{"formula": "Sr2Li2CoO2S2", "sg": "I4/mmm, No. 139", "case": "-0.75% uniaxial strain along [001]", "xc": "HSE06", "magnetic moment per atom [μ_B/atom]": 0.30}
{"formula": "L12 CrPd3", "case": "+4.5% shear strain between [110] and [001]", "xc": "HSE06", "remark": "not the ground state", "magnetic moment per atom [μ_B/atom]": 0.86}
{"formula": "CrSe2", "sg": "P-3m1", "xc": "LDA", "magnetic moment per atom [μ_B/atom]": 0.70}
{"formula": "GdBr2I", "sg": "Cmcm, No. 63", "xc": "PBEsol", "magnetic moment per atom [μ_B/atom]": 1.75}
{"formula": "RbOsF6", "sg": "R-3m, No. 166", "case": "on the lattice of CsOsF6", "xc": "PBEsol+SOC", "magnetic moment per atom [μ_B/atom]": 0.35}
{"formula": "YCrF6", "sg": "Fm-3m, No. 225", "case": "on the lattice of YTiF6", "xc": "PBEsol", "magnetic moment per atom [μ_B/atom]": 0.38}
{"formula": "Ti3Zn2In", "sg": "Cmmm, No. 65", "xc": "r2SCAN", "magnetic moment per atom [μ_B/atom]": 0.50}
{"formula": "MgFeF6", "sg": "R-3, No. 148", "case": "+1.6% biaxial strain in the (0001) plane", "xc": "PBEsol", "remark": "doubtful: two programs disagree under PBEsol", "magnetic moment per atom [μ_B/atom]": 0.50}